Simulation summary

Q: What does r2SCAN on r2SCAN+rVV10 geometries give for reacted AlCl3 (split into AlCl2 (on Ru) and Cl (on Ru)) on clean Ru(0001) (adsorbate coverage of 0.99 per nm²) (remark: other products may be lower)?
A: The Φ (with adsorbate) is 5.49 eV.

Q: What does r2SCAN on r2SCAN+rVV10 geometries give for reacted BCl3 (split into BCl2 (on Mo and O) and Cl (on Mo)) on Mo(110) with half a monolayer of O adsorbed at three-fold hollows in a (2×1) pattern (adsorbate coverage of 0.89 per nm²) (remark: other products may be lower)?
A: The Φ (with adsorbate) is 4.93 eV.